Calculated properties

Compound, System, Theory, Remark, Electron collisional ionisation rate coefficient in a Maxwellian plasma with kT_e = 2 eV [m³/s], Electron collisional ionisation rate coefficient in a Maxwellian plasma with kT_e = 3 eV [m³/s], Electron collisional ionisation rate coefficient in a Maxwellian plasma with kT_e = 5 eV [m³/s], Electron collisional ionisation rate coefficient in a Maxwellian plasma with kT_e = 10 eV [m³/s]
gaseous Ti(OtBu)3, name: tris(tert-butoxo)titanium, binary-encounter-Bethe (BEB) theory on Hartree-Fock orbitals with an ωB97M-V threshold, not checked against measurements; Hartree-Fock's electronic state may differ from DFT's, 6.3e-16, 5.3e-15, 3.9e-14, 2.3e-13
gaseous SiCl3(SH), name: trichloro(sulfanyl)silane, binary-encounter-Bethe (BEB) theory on Hartree-Fock orbitals with an ωB97M-V threshold, not checked against measurements, 2.3e-16, 2.3e-15, 1.8e-14, 1e-13
gaseous PF2Br, name: bromodifluorophosphine, binary-encounter-Bethe (BEB) theory on Hartree-Fock orbitals with an ωB97M-V threshold, not checked against measurements, 1.4e-16, 1.3e-15, 9.2e-15, 5.1e-14
gaseous IrCl2Br, name: bromodichloroiridium, binary-encounter-Bethe (BEB) theory on Hartree-Fock orbitals with an ωB97M-V threshold, not checked against measurements; Hartree-Fock's electronic state may differ from DFT's, 2.5e-16, 2.4e-15, 1.8e-14, 9.7e-14
gaseous SiF3(OCH2CF3), "name: trifluoro(2,2,2-trifluoroethoxy)silane", binary-encounter-Bethe (BEB) theory on Hartree-Fock orbitals with an ωB97M-V threshold, not checked against measurements, 2.4e-17, 3.7e-16, 4.6e-15, 4.2e-14
gaseous SbHBr, name: bromohydridoantimony, binary-encounter-Bethe (BEB) theory on Hartree-Fock orbitals with an ωB97M-V threshold, not checked against measurements, 5.2e-16, 3.5e-15, 1.9e-14, 8.3e-14
gaseous Pd(CO)4, name: tetracarbonylpalladium, binary-encounter-Bethe (BEB) theory on Hartree-Fock orbitals with an ωB97M-V threshold, not checked against measurements; Hartree-Fock's electronic state may differ from DFT's, 4.7e-16, 3.1e-15, 1.8e-14, 9.2e-14
gaseous TiCp, name: (cyclopentadienyl)titanium, binary-encounter-Bethe (BEB) theory on Hartree-Fock orbitals with an ωB97M-V threshold, not checked against measurements; Hartree-Fock's electronic state may differ from DFT's; a ground state's spin is unsure, 3.2e-15, 1.2e-14, 4.2e-14, 1.4e-13
gaseous TaCl2Br2, name: dibromodichlorotantalum, binary-encounter-Bethe (BEB) theory on Hartree-Fock orbitals with an ωB97M-V threshold, not checked against measurements; Hartree-Fock's electronic state may differ from DFT's, 4.9e-16, 3.7e-15, 2.4e-14, 1.3e-13
gaseous tBuCl, name: tert-butyl chloride, binary-encounter-Bethe (BEB) theory on Hartree-Fock orbitals with an ωB97M-V threshold, not checked against measurements, 2.3e-16, 2.1e-15, 1.6e-14, 8.9e-14
gaseous MgCl(OSiMe3), name: chloro(trimethylsiloxo)magnesium, binary-encounter-Bethe (BEB) theory on Hartree-Fock orbitals with an ωB97M-V threshold, not checked against measurements, 4e-16, 3.5e-15, 2.5e-14, 1.3e-13
gaseous Mo(C6H6)2, name: bis(benzene)molybdenum, binary-encounter-Bethe (BEB) theory on Hartree-Fock orbitals with an ωB97M-V threshold, not checked against measurements; Hartree-Fock's electronic state may differ from DFT's, 7.2e-15, 2.6e-14, 9.3e-14, 3.2e-13
gaseous SiMe3(iBu), name: isobutyltrimethylsilane, binary-encounter-Bethe (BEB) theory on Hartree-Fock orbitals with an ωB97M-V threshold, not checked against measurements, 3.5e-16, 3.4e-15, 2.5e-14, 1.5e-13
gaseous ZnEt(nBu), name: butyl(ethyl)zinc, binary-encounter-Bethe (BEB) theory on Hartree-Fock orbitals with an ωB97M-V threshold, not checked against measurements, 4.9e-16, 3.8e-15, 2.4e-14, 1.3e-13
gaseous SiEtCl, name: chloro(ethyl)silicon, binary-encounter-Bethe (BEB) theory on Hartree-Fock orbitals with an ωB97M-V threshold, not checked against measurements, 4.5e-16, 3.1e-15, 1.8e-14, 9e-14
gaseous PtF5, name: platinum pentafluoride, binary-encounter-Bethe (BEB) theory on Hartree-Fock orbitals with an ωB97M-V threshold, not checked against measurements; its ionization threshold is unsure; Hartree-Fock's electronic state may differ from DFT's, 1.2e-17, 2.2e-16, 3e-15, 2.9e-14
gaseous SiCpMe2, name: (cyclopentadienyl)dimethylsilicon, binary-encounter-Bethe (BEB) theory on Hartree-Fock orbitals with an ωB97M-V threshold, not checked against measurements, 1.1e-15, 6.2e-15, 3.3e-14, 1.5e-13
gaseous SiCl2(OSiMe3), name: dichloro(trimethylsiloxo)silicon, binary-encounter-Bethe (BEB) theory on Hartree-Fock orbitals with an ωB97M-V threshold, not checked against measurements, 3.8e-16, 3.3e-15, 2.4e-14, 1.4e-13
gaseous InMe2(StBu), name: (tert-butanethiolato)dimethylindium, binary-encounter-Bethe (BEB) theory on Hartree-Fock orbitals with an ωB97M-V threshold, not checked against measurements, 8.5e-16, 5.9e-15, 3.5e-14, 1.7e-13
gaseous SnCl2(AsH3), name: (arsine)dichlorotin, binary-encounter-Bethe (BEB) theory on Hartree-Fock orbitals with an ωB97M-V threshold, not checked against measurements, 5.2e-16, 4.1e-15, 2.5e-14, 1.2e-13
gaseous LaCl2(NEtMe), name: dichloro(ethylmethylamido)lanthanum, binary-encounter-Bethe (BEB) theory on Hartree-Fock orbitals with an ωB97M-V threshold, not checked against measurements; Hartree-Fock's electronic state may differ from DFT's, 6.4e-16, 4.9e-15, 3e-14, 1.5e-13
gaseous MoCl(CO)3, name: tricarbonylchloromolybdenum, binary-encounter-Bethe (BEB) theory on Hartree-Fock orbitals with an ωB97M-V threshold, not checked against measurements; Hartree-Fock's electronic state may differ from DFT's, 3.7e-16, 2.8e-15, 1.8e-14, 9.4e-14
gaseous ZnMe(CH2SiMe3), name: methyl(trimethylsilylmethyl)zinc, binary-encounter-Bethe (BEB) theory on Hartree-Fock orbitals with an ωB97M-V threshold, not checked against measurements, 4.7e-16, 3.9e-15, 2.6e-14, 1.4e-13
gaseous TiOI2, name: diiodooxotitanium, binary-encounter-Bethe (BEB) theory on Hartree-Fock orbitals with an ωB97M-V threshold, not checked against measurements; Hartree-Fock's electronic state may differ from DFT's, 5.3e-16, 4.2e-15, 2.6e-14, 1.2e-13
gaseous SbF, name: antimony monofluoride, binary-encounter-Bethe (BEB) theory on Hartree-Fock orbitals with an ωB97M-V threshold, not checked against measurements, 4.4e-16, 2.5e-15, 1.2e-14, 4.8e-14
gaseous GeHEt3, name: triethylgermane, binary-encounter-Bethe (BEB) theory on Hartree-Fock orbitals with an ωB97M-V threshold, not checked against measurements, 4.8e-16, 4e-15, 2.7e-14, 1.4e-13
gaseous Si(nPr)Cl3, name: trichloro(propyl)silane, binary-encounter-Bethe (BEB) theory on Hartree-Fock orbitals with an ωB97M-V threshold, not checked against measurements, 2.2e-16, 2.5e-15, 2e-14, 1.2e-13
gaseous NO, name: nitric oxide, binary-encounter-Bethe (BEB) theory on Hartree-Fock orbitals with an ωB97M-V threshold, not checked against measurements, 3.9e-17, 3e-16, 2.1e-15, 1.3e-14
gaseous Rh(CO)3, name: tricarbonylrhodium, binary-encounter-Bethe (BEB) theory on Hartree-Fock orbitals with an ωB97M-V threshold, not checked against measurements; Hartree-Fock's electronic state may differ from DFT's, 3.9e-16, 2.6e-15, 1.5e-14, 7.7e-14
gaseous PHF2, name: difluorophosphine, binary-encounter-Bethe (BEB) theory on Hartree-Fock orbitals with an ωB97M-V threshold, not checked against measurements, 6.9e-17, 6e-16, 4.3e-15, 2.6e-14
gaseous Ta(NtBu)(NEtMe), name: (tert-butylimido)(ethylmethylamido)tantalum, binary-encounter-Bethe (BEB) theory on Hartree-Fock orbitals with an ωB97M-V threshold, not checked against measurements; Hartree-Fock's electronic state may differ from DFT's, 1.9e-15, 9.4e-15, 4.6e-14, 2.1e-13
gaseous SiCl(SH), name: chloro(sulfanyl)silicon, binary-encounter-Bethe (BEB) theory on Hartree-Fock orbitals with an ωB97M-V threshold, not checked against measurements, 3.7e-16, 2.8e-15, 1.7e-14, 8.2e-14